Calculations on B on Si's site with added H near the interface of SiO2 on Si(001) (3.7 Å into the Si from interface 1) with r2SCAN meta-GGA (remark: one site in one model; not checked against measurements) yield an energy gained on binding H from an interstitial site 7.1 Å deep in the Si (positive if bound), with EF at the Si valence-band maximum of 0.97 eV, a binding energy Eb vs. H_i located 7.1 Å into the Si (EF at mid-gap of Si, positive = bound) of 0.97 eV and a BE vs. interstitial H at depth 7.1 Å in Si (EF at Si CB edge, positive = bound) of 0.61 eV.